Calculated properties

LDA on r2SCAN+rVV10 geometries predicts that a free-standing (110) film of 8 cation layers cut from tetragonal (P42/nmc) Hf0.5Zr0.5O2 (indexed on a 3.6 × 3.6 × 5.2 Å cell, Hf and Zr in alternate planes, with 2 H2O taken up on each face per 26 Å² cell) (remark: the same calculation in r2SCAN+rVV10 missed its lab check; the bare film is only metastable; it may have no barrier to the lower form; only metastable) has an adsorption energy per H$_{2}$O relative to the bare film (negative if favorable) of -2.238 eV.
DFT (r2SCAN) predicts that the Zn$_\text{Sn}$–H$_\text{i}$ complex in tetragonal rutile tin dioxide (in its lowest form at each charge) (remark: not checked against measurements) has a relaxation volume in charge state -1 with the Fermi level at the valence band maximum of 2.9 Å^3, a trace of the relaxation volume tensor for q = -1, E$_{F}$ at the CBM of -5.7 Å^3, a slope of defect formation energy vs. (001) biaxial tensile strain, charge state -1, Fermi level at VBM of -78 meV/%, a strain derivative of the defect formation energy for uniaxial stress along [100] (tensile strain positive), charge state -1, E$_{F}$ at the VBM, minimum over defect orientations of -22 meV/% and an upper limit over orientations of the formation energy vs. tensile strain slope, uniaxial stress along [100], charge -1, Fermi energy at the valence band edge of -9 meV/%.
r2SCAN+rVV10 predicts that a C atom (in C2H6Ga; bonded to 3 H and C) of the adsorbed product of the step O-GaEt2* → O-GaHEt* + CH2=CH2 (earlier: GaEt3 binds at O-H and loses Et as C2H6) on α-cristobalite SiO$_{2}$(101) slab with single (Q3) silanols at a coverage of 4.9 nm⁻² (coverage 0.61 per nm²) (remark: the product may have lower forms) has a d_C-H of 1.09 Å, a d_C-C of 1.53 Å and a height above the topmost non-hydrogen atom of the adsorbate-free surface of 1.6 Å.
rev-vdW-DF2 predicts that a bilayer of H-WSTe (Te-W-S from the bottom) on H-WSTe (S-W-Te from the bottom) midway between AbA BcB and AbA CaC stacking (sites lettered from the bottom, anions in capitals) (remark: not checked against measurements; sensitive to the choice of valence shells) has a relative energy with respect to AbA BcB stacking of 14.90 meV per unit cell and a distance from the top atomic plane of the lower layer to the bottom atomic plane of the upper layer of 3.716 Å.
HSE06 on r2SCAN geometries gives an O atom (bonded to 1 In and 3 Zn; 3.04 Å from the defect) at an O vacancy with one H 3.0 Å away (charge -1; as H on metal; the missing O was bonded to 1 In and 3 Zn; the metals nearest to the vacant site are Zn at 1.4 Å, Zn at 1.5 Å, In at 2.1 Å, Zn at 2.5 Å and Zn at 3.2 Å) in amorphous In-Zn mixed oxide with a molar In-to-Zn ratio of 1:3 (remark: such values missed their lab check; a learned potential made the glass; it may ionize in a larger cell; metals trap two of the electrons, and in HSE06 such forms are almost never as stable as charge +1) a C_Q(¹⁷O) of 4.46 MHz.
RPBE on rescaled r2SCAN geometries predicts that Cl bound to the C vacancy in Mo$_{2}$C (dimolybdenum carbide) (Pbcn) (Cl next to 6 Mo, including the vacancy's formation, Cl taken from HCl with release of H2, removed C referred to the pure element) (remark: not checked against measurements) has a solution energy without ZPE correction of 5.72 eV and a ZPE-corrected solution energy (ZPE from r2SCAN) of 5.74 eV.
DFT (PBEsol) predicts that a single W adatom on Cu(100) with Pd in a quarter of its top layer (remark: not checked against measurements; functionals disagree on its spin; the added element's arrangement is assumed) has an adatom migration barrier for hopping in the most favourable direction of 0.973 eV and an energy barrier for the exchange mechanism with a surface atom of 0.353 eV.
RPBE on r2SCAN geometries predicts that In on Mo's site in amorphous MoN (mean over sites) (remark: not checked against measurements; a learned potential made the glass; other atoms move most in some hops; some hops end in hardly any well; sites were chosen for an easy hop of the host's atom) has a barrier to jump into a neighbouring Mo vacancy of 0.50 eV.
r2SCAN on HSE06 geometries gives the H$_\text{i}$–H$_\text{i}$ complex in ZrSiO$_{4}$ (zirconium silicate) (I4$_{1}$/amd) (charge +1, spin 1/2, about C1 symmetry, nucleus: O with 1 Si at 1.61 Å and 2 Zr at 2.16 to 2.21 Å, 2.16 Å from the atom with the most spin) (remark: this charge is never the stable one) a Voronoi atomic spin population ρ of 0.034 electrons.
DFT (r2SCAN) gives Mo$_\text{Ge}$ in rutile germania (P4$_{2}$/mnm) (net spin 2 μB at charge 0 and 3 μB at charge -1) (remark: one charge would lose its carrier to a band; from an extrapolated curve; such values missed their lab check) a relaxation energy in charge state -1, from the equilibrium geometry of charge state 0 of 0.64 eV and a mean number of phonons emitted (Huang–Rhys factor) on relaxing in charge state -1 from the charge 0 geometry of 7.7.
r2SCAN+rVV10 gives the reaction Si-Si + H2 → Si-H + H-Si of one molecule with one Si-Si bond in SiOₓ (amorphous, x = 1.75, cell formula Si$_{40}$O$_{70}$) (at one 2.37 Å bond picked for a low transition state and for a low product, with the attacked Si bonded to 3 O and 1 Si, and the leaving Si to 3 O and 1 Si at angles of 107°, 110° and 112° to the bond, with the molecule beside it, before it reacts) (remark: the glass is a bond-switching model) a net Bader charge of the silicon atom under attack of 2.43 e, a QTAIM charge of the leaving Si atom of 2.48 e, a Bader effective charge of the attacking H atom from the molecule of -0.01 e and a net atomic charge of the transferred H from Bader analysis of 0.01 e.
PBEsol ΔSCF on r2SCAN+rVV10 geometries gives a surface Si atom (bonded to 2 Si and Ge, and to Al of the adsorbate; 0.1 Å below the adsorbate-free surface's top heavy atom) beside the adsorbed product of the step Si-H* + AlCl3 → Si-AlCl2* + HCl on hydrogen-passivated Si$_{0.5}$Ge$_{0.5}$(100)-2×1 surface (one H on each dimer atom) (coverage 0.82 per nm²) (remark: its lab check passed, but had no case like this; one random arrangement of the alloy; the product may have lower forms) a binding energy E$_{b}$ of the silicon 2p3/2 level with respect to the vacuum level of the surface without adsorbates (calibrated to one measured line) of 104.02 eV and a Si 2p3/2 chemical shift referenced to the substrate's own Si 2p3/2 line of -0.06 eV.